Calculated properties

LiFeTi2O6 (space group R3, No. 146) by r2SCAN (remark: not the ground state; without LO-TO splitting) → highest zone-center phonon 736 cm⁻¹
Mg3SnS4 (space group P4/mmm, No. 123) by PBEsol → lowest optical phonon at the zone centre (negative if imaginary) 66.06 cm⁻¹
β-PbO2 (space group P42/mnm), +0.5% biaxial strain in the (110) plane by r2SCAN → lattice constant a 4.993 Å, lattice constant c 3.422 Å, density 9.314 g/cm³, mean distance to the nearest neighbour 2.171 Å, shortest distance from O to its first shell of neighbours 2.164 Å, longest distance from O to its first shell of neighbours 2.189 Å; vs lab value: unstrained PbO2 (C4 (rutile) type, P42/mnm): a = 4.96, c = 3.39 Å; unstrained PbO2 (P42/mnm): density 9640 kg/m³ (298 K)
KAuO2 (space group C2/m, No. 12) by optB86b-vdW → formation energy -0.95 eV per atom
V2TiMoSi4 (space group Pmm2) by PBEsol (remark: without LO-TO splitting) → highest zone-center phonon 451 cm⁻¹
RbBaSrO6I (space group R3, No. 146) by r2SCAN → bulk modulus 49 GPa
PbSiGe4 (space group Cc) by SCAN → calculated band gap 0.00 eV
ordered Mg0.5Hg0.5S0.75Se0.25 (space group R3m, No. 160), -2% biaxial strain in the (11-20) plane by MACE-MPA-0 (machine-learned potential) → lowest optical phonon at the zone centre (negative if imaginary) 18.01 cm⁻¹
MgHfZnGa (space group Pmmm, No. 47) by r2SCAN → calculated band gap 0.00 eV
LiFeF6 (space group R-3, No. 148) by PBEsol (remark: without LO-TO splitting) → highest zone-center phonon 663 cm⁻¹
AlGeSb (space group P-3m1, No. 164), on the lattice of GaGeSb by r2SCAN → density of states within about 0.2 eV of the Fermi level 0.055 states/eV per atom
BaNi2P2 (space group I4/mmm, No. 139), +1.2% biaxial strain in the (001) plane by CHGNet 0.3.0 (machine-learned potential) → volume 18.6 Å³ per atom
cubic perovskite BaFeO3, +2.4% biaxial strain in the (111) plane, other dimensions held by HISS → density of states within about 0.2 eV of the Fermi level 0.093 states/eV per atom, spin polarisation near the Fermi level 100 %, largest spin moment on one atom 3.921 μB, energy relative to the unstrained cell 16.82 meV/atom, mean in-plane stress, positive in tension 8.685 GPa
ordered LaCo2As0.5P1.5 (space group Amm2, No. 38) by MACE-MPA-0 (machine-learned potential) → volume 16.3 Å³ per atom
ZnRhCuSi (space group F-43m, No. 216) by r2SCAN-L → density of states within about 0.2 eV of the Fermi level 0.428 states/eV per atom, mean Fermi velocity 7.161 10⁵ m/s
InHgBi2P2 (space group Pm, No. 6) by SOGGA → volume 24.1 Å³ per atom